{"formula": "H-covered Ge(111)", "case": "reaction Cl(g) + H* → HCl(g) (abstraction by a radical) at a surface Ge atom, slab model with a 1.25 nm² lateral cell", "xc": "r²SCAN+rVV10", "remark": "this method missed its lab check on barriers", "activation energy from the adsorbed state [eV]": 0.39, "transition state energy with respect to the isolated reactants [eV]": -1.24, "reverse reaction barrier relative to the adsorbed product state [eV]": 0.42}
{"formula": "AlMe2Cl adsorbed on α-cristobalite SiO2(101) with 4.9 F per nm²", "case": "molecularly adsorbed at 0.61 per nm²", "xc": "rev-vdW-DF2//r²SCAN+rVV10", "remark": "not checked against measurements", "adsorption energy relative to half a free dimethylaluminium chloride molecule, [AlMe2Cl]2 [eV]": 0.15}
{"formula": "gaseous Cu(dmp)", "case": "dmp: 3-dimethylaminopropyl", "xc": "ωB97M-V//PBE0-D3(BJ)", "ground-spin-state multiplicity": 1}
{"formula": "interstitial H in amorphous In-Ga-Zn oxide (In:Ga:Zn = 1:1:4)", "case": "156-atom sample no. 4", "xc": "r²SCAN", "remark": "a learned potential made the glass; not checked against measurements", "⟨E⟩ over all O sites minus E of the most stable configuration found, charge state +1 [eV]": 0.58, "SD of the energy over all O sites, q = +1 [eV]": 0.36}
{"formula": "an isolated pair of neutral Ar and Cu atoms", "case": "lowest electronic state found, relative to the separate atoms", "xc": "scalar-relativistic MP2", "remark": "not checked against measurements", "interatomic potential energy U(r) at r = 1.8 Å [eV]": 1.816, "interatomic potential energy U(r) at r = 2 Å [eV]": 0.839, "interatomic potential energy U(r) at r = 2.2 Å [eV]": 0.459, "interatomic potential energy U(r) at r = 2.4 Å [eV]": 0.278, "interatomic potential energy U(r) at r = 2.6 Å [eV]": 0.171, "interatomic potential energy U(r) at r = 2.8 Å [eV]": 0.098}
{"formula": "In-Ga-Zn oxide (amorphous, 1:3:6 metal atomic ratio)", "case": "Ga atom (bonded to 4 O; to 5 O without the defect; 2.86 Å from the defect) at an O vacancy (charge +2; the missing O was bonded to 1 Ga and 3 Zn; nearest metals Zn at 2.1 Å, Zn at 2.4 Å, Ga at 2.5 Å, Ga at 2.9 Å and Zn at 3.2 Å)", "xc": "HSE06 on r²SCAN geometries", "remark": "such values missed their lab check; a learned potential made the glass; the structure isn't a minimum in HSE06; includes a lasting rearrangement of the glass", "⁷¹Ga quadrupolar coupling constant C_Q [MHz]": -22.0}
{"formula": "In-Ga-Zn oxide (amorphous, 2:3:1 metal atomic ratio)", "case": "Ga atom (bonded to 4 O; to 5 O without the defect; 2.44 Å from the defect) at an O vacancy holding one H (charge +1; as H on metal; the missing O was bonded to 1 In and 2 Ga; nearest metals Ga at 2.0 Å, In at 2.0 Å, Ga at 2.4 Å, Ga at 3.5 Å and Zn at 3.5 Å)", "xc": "r²SCAN", "remark": "such values missed their lab check; a learned potential made the glass; the sign means little, as η is near 1", "⁷¹Ga quadrupolar coupling constant C_Q [MHz]": 13.5, "quadrupolar asymmetry": 0.91}
{"formula": "gaseous ZrCl(NMe2)", "case": "name: chloro(dimethylamido)zirconium", "xc": "CCSD(T)//ωB97X-D3(BJ)", "remark": "not checked against measurements; a ground state's spin is unsure", "vertical IP [eV]": 6.46, "adiabatic ionization energy (AIE) [eV]": 6.15, "electron affinity (vertical) [eV]": 0.90, "adiabatic electron affinity EA_ad [eV]": 1.00}
{"formula": "gas-phase dissociative electron attachment e⁻ + Hhfac → CF3C(O)CHC(CF2)OH⁻ + F", "case": "parent molecule: hexafluoroacetylacetone (enol)", "xc": "PBE0-D3(BJ)//ωB97X-D3(BJ)", "remark": "not checked against measurements", "0 K thermochemical threshold energy [eV]": 1.97}
{"formula": "SiO2 on Si0.75Ge0.25(001) with the in-plane lattice parameter of the Si0.75Ge0.25 fixed to that of Si", "case": "Si dangling bond (backed by two Si and one Ge, a centre of the Pb family) near the interface, 0.9 Å into the Si0.75Ge0.25 from interface 1, total charge 0, reaction: Si-Cl + H2O → Si-OH + HCl", "xc": "r²SCAN+rVV10", "remark": "one path at one site in one model; not checked against measurements", "E_TS − E_IS [eV]": 0.67, "energy of the transition state relative to the final state [eV]": 0.18, "reaction energy [eV]": 0.49}
{"formula": "surface reaction AlBr2_ads → AlBr_ads + Br_ads on single-crystal Mo(111)", "xc": "RPBE//rev-vdW-DF2", "remark": "this method puts whole depositions too far uphill", "ΔE_rxn (species adsorbed separately) [eV]": -0.39}
{"formula": "initially clean m-HfO2(001) after O → 2 F exchange at 8.5 O/nm² (rearranged structure)", "case": "reaction O(surface) + F2(g) → 2 F(surface) + 1/2 O2(g), periodic surface cell, 1.05 nm² in area", "xc": "HSE06//r²SCAN+rVV10", "remark": "not checked against measurements; a rebuilt layer, which a real surface needn't reach", "mean differential reaction energy over the range from zero to this coverage [eV]": -5.05}
{"formula": "hydroxylated monoclinic ZrO2(-111) with 4.5 bridging OH nm⁻²", "case": "reaction O-[C4H12NSi]* + MoO2Cl2 → O-MoOCl2(O[C4H12NSi])* at a full inhibitor layer of bis(dimethylamino)dimethylsilane (bound by SiMe2(NMe2)2 + H* → SiC4H12N* + C2H7N; 2.3 per nm²), less one molecule per cell,, 1.33 nm² of surface per supercell", "xc": "r²SCAN+rVV10", "shorter reacting Si-O distance at the transition state [Å]": 1.77, "longer reacting Si-O distance at the transition state [Å]": 2.00, "reacting Mo-O distance at the transition state [Å]": 2.01}
{"formula": "gaseous Co(CO)2(NO)(CNMe)", "case": "name: dicarbonyl(methyl isocyanide)(nitrosyl)cobalt", "xc": "binary-encounter-Bethe (BEB) theory on Hartree-Fock orbitals with an ωB97M-V threshold", "remark": "not checked against measurements; its ionization threshold is unsure; Hartree-Fock's electronic state may differ from DFT's; spin-contaminated", "maximum total EI cross section [Å²]": 15.7, "electron kinetic energy at the ionisation cross-section peak (E_peak) [eV]": 100}
{"formula": "gas-phase ion-pair formation e⁻ + Hf(vinyl)(OMe)3 → Hf(OMe)3⁺ + C2H3⁻ + e⁻", "xc": "ωB97M-V//ωB97X-D3(BJ)", "remark": "not checked against measurements", "0 K thermochemical threshold energy [eV]": 9.02}
{"formula": "hexagonal GeO2", "case": "molybdenum interstitial, each chemical potential set to the energy per atom of the pure element", "xc": "r²SCAN with HSE06 band edges", "remark": "a lower state may be missing; an unsure finite-size correction; not checked against measurements", "defect formation enthalpy with the Fermi energy at midgap [eV]": 1.74, "preferred defect charge q with the electron chemical potential at mid-gap [e]": 3}
{"formula": "Al3Sc", "sg": "Pm-3m", "case": "free-standing 0.71 nm thick (111) film, 3 atomic layers, with 3.5 F atoms/nm² adsorbed in an ordered layer on the top face, 300 K, current along [10-1]", "xc": "r²SCAN", "remark": "not checked against measurements", "ballistic conductance per unit width at E − E_F = -0.2 eV [G₀/nm]": 3.19, "ballistic conductance per unit width at E − E_F = -0.1 eV [G₀/nm]": 2.34, "ballistic conductance per unit width at E − E_F = +0.1 eV [G₀/nm]": 3.50, "ballistic conductance per unit width at E − E_F = +0.2 eV [G₀/nm]": 3.53}
{"formula": "gaseous Mo(iPrCp)2H", "case": "name: hydridobis(isopropylcyclopentadienyl)molybdenum", "xc": "binary-encounter-Bethe (BEB) theory on Hartree-Fock orbitals with an ωB97M-V threshold", "remark": "not checked against measurements; Hartree-Fock's electronic state may differ from DFT's", "σ_ion (total, electron impact, 50 eV) [Å²]": 40.8, "σ_ion (total, electron impact, 70 eV) [Å²]": 43.0, "σ_ion (total, electron impact, 100 eV) [Å²]": 41.8, "σ_ion (total, electron impact, 200 eV) [Å²]": 33.0, "σ_ion (total, electron impact, 500 eV) [Å²]": 19.3, "σ_ion (total, electron impact, 1000 eV) [Å²]": 11.7}
{"formula": "decomposition of surface-bound Co(CH2CHCH) to Co* and CH2CHCH* on Si-terminated CoSi2 (111)", "xc": "harmonic transition-state theory on optB88-vdW//rev-vdW-DF2", "remark": "the same calculation in rev-vdW-DF2 missed its lab check on barriers; the barrier may be too low, as DFT didn't follow the whole path", "log10(k_f/s⁻¹) at 200 °C": 6.2, "log10(k_f/s⁻¹) at 300 °C": 7.4, "log10(k_f/s⁻¹) at 400 °C": 8.3, "300 °C reverse rate constant per site at unit coverages, log10(k/s⁻¹)": 8.3}
{"formula": "V_O near the a-HfO2/a-InGaZnO4 interface", "case": "1.1 Å into the amorphous HfO2 from interface 1, total charge +2, reaction: H in the O vacancy + H on a nearby anion → the vacancy + H2", "xc": "r²SCAN + transition-state theory with a kT/h prefactor", "remark": "one path at one site in one model; not checked against measurements", "log10(k_forward [s⁻¹]), ZPE included, at 125 °C": 6.7, "log10(k_forward [s⁻¹]), ZPE included, at 400 °C": 9.5}
{"formula": "clean surface of InGaZnO4 in the amorphous phase", "case": "Si atom (bonded to H and 3 C) of intact adsorbed SiHMe3, surface coverage 0.86 nm⁻²", "xc": "r²SCAN+rVV10", "remark": "one small patch, and a learned potential made the glass; at best metastable, as a reacted form is lower", "length of the Si–H bond [Å]": 1.56, "distance from Si to its nearest bonded C neighbour [Å]": 1.85, "max. Si-C bond distance [Å]": 1.86, "height above the topmost non-hydrogen atom of the adsorbate-free surface [Å]": 1.3}
{"formula": "amorphous indium gallium oxide with an atomic In:Ga ratio of 3:1", "case": "In atom (neighbours O at 2.06, 2.13, 2.16, 2.20, 2.30 and 2.32 Å; nearest metal Ga at 3.04 Å; 4.37 Å from the defect) at an O vacancy (charge +1; the missing O was bonded to 1 In and 2 Ga; nearest metals Ga at 1.7 Å, In at 2.1 Å, Ga at 2.4 Å, Ga at 2.7 Å and Ga at 3.5 Å)", "xc": "r²SCAN", "remark": "a learned potential made the glass; this form is never the stable one in HSE06", "local s spin magnetization inside the PAW sphere [electrons]": 0.003, "on-site p spin magnetisation within the PAW radius [electrons]": 0.000, "d-projected spin population within the atomic PAW sphere [electrons]": 0.000}
{"formula": "bare rutile TiO2(110)", "case": "etch step COF2(g) → COF (on 1 O) + F (on 1 Ti) (COF2 breaking its C-F bond), 1.15 nm² cell", "xc": "ωB97M-V//r²SCAN+rVV10", "remark": "not checked against measurements; sensitive to the slab's thickness", "ΔE_ads before reaction (negative if bound) [eV]": -0.74, "energy change from the separated reactants to the product [eV]": -1.89}
{"formula": "reaction Rh(CH3C(O)CHC(CH2)O)* → Rh* + CH3C(O)CHC(CH2)O* on Si-terminated MnP-type RhSi(011) (axes b < a < c)", "xc": "rev-vdW-DF2", "remark": "this method puts whole depositions too far uphill", "ΔE_rxn (species adsorbed separately) [eV]": -0.02}
{"formula": "Al(C2H5)3 + HI → Al(C2H5)2I + C2H6 protolysis transition state in the gas phase", "case": "singlet PES", "xc": "ωB97X-D3(BJ)", "length of the developing hydrogen–carbon bond [Å]": 1.82, "MBO of the forming H–C bond": 0.11}
{"formula": "bare W(110)", "case": "methoxo(methyl)bis(methylcyclopentadienyl)hafnium adsorbed on a full inhibitor layer of acetylacetone (enol) (bound by Hacac → C5H7O2* + ½ H2; 2.7 per nm²), 1.48 nm² cell", "xc": "transition-state theory on rev-vdW-DF2//r²SCAN+rVV10", "remark": "not checked against measurements; with estimated vibrations", "log10 of the rate coefficient for molecular desorption in s⁻¹ at 150 °C": 12.0}
{"formula": "Si4O5N2 in the amorphous state", "case": "one Xe atom, at one cell's limiting aperture, a ring window of 8 Si, 3 N and 5 O atoms, centered 1.74 Å from the closest atom of the undeformed glass, nearest contact Xe–O 2.68 Å", "xc": "PBE0-D3(BJ) on r²SCAN+rVV10 geometries", "remark": "not checked against measurements; a learned potential made the glass", "permeation activation energy E_P (maximum along the most favorable pathway through the glass, measured from the free gas) [eV]": 2.61, "diffusion activation energy E_D (maximum along the most favourable pathway through the glass, measured from the most stable site) [eV]": 2.31}
{"formula": "initially bare NiSi(010), in the setting Pnma, whose b is the shortest axis, after adsorbing 7.1 Br per nm²", "case": "1.13 nm² cell", "xc": "r²SCAN+rVV10", "remark": "a rebuilt layer, which a real surface needn't reach; from a provisional projection; the starting surface has a lower form", "back-bond strength as mean ICOHP before modification, Ni–Si bonds that stay intact at surface Ni bonding to 1 added Br [eV]": -2.15, "⟨ICOHP⟩ of intact Ni–Si backbonds, after modification, surface Ni with 1 added Br [eV]": -2.16}
{"formula": "interstitial O in amorphous In-Ga-Zn oxide (In:Ga:Zn = 4:1:1)", "case": "at a site where it rests at charge 0 as a peroxide ion, with O bonded to In at 2.21 Å, In at 2.24 Å, and O bonded to In at 2.16 Å, In at 2.19 Å, In at 2.36 Å, Fermi level at the conduction band minimum, against ½O2", "xc": "DD-PBE0", "remark": "a learned potential made the glass; not checked against measurements, and a related check on crystals missed; a single hole may be bound too weakly; one site in one model; includes a lasting rearrangement of the glass", "formation energy in charge state -1 [eV]": 0.22}
{"formula": "tetragonal (P42/nmc) ZrO2 with Si on 6.25% of the cation sites", "case": "clamped to the polar phase's (001) plane at 0% biaxial strain, in its own lowest orientation, one quasi-random Zr30Si2O64 cell", "xc": "r²SCAN+rVV10", "remark": "the tetragonal cell is distorted, and is tetragonal only on average", "volume per cation [Å3]": 33.80, "mean biaxial stress (tension positive) [GPa]": 1.0}
{"formula": "α-GaN", "case": "molybdenum interstitial, spin state with total moment 0 μB for defect charge +4 and 1 μB for defect charge +3, metastable form of the defect at charge +3", "xc": "DD-r²SCAN", "remark": "a lower electronic state was found", "(+4/+3) level relative to the valence band maximum [eV]": 1.13, "(+4/+3) level's depth below the conduction band minimum [eV]": 2.56}
{"formula": "single Cr atom on suspended h-BN monolayer containing one Stone-Wales (5-7-7-5) defect", "xc": "rev-vdW-DF2 on r²SCAN+rVV10 geometries", "remark": "not checked against measurements; the atom heals the defect; a trap on the path costs more to leave; from below, a trap on the path costs more to leave; the highest hop lies on one face, not in the crossing", "permeation barrier through the sheet from the upper side, relative to the adsorption site where the atom lands [eV]": 0.48, "permeation barrier through the sheet from the lower side, relative to the adsorption site where the atom lands [eV]": 0.60}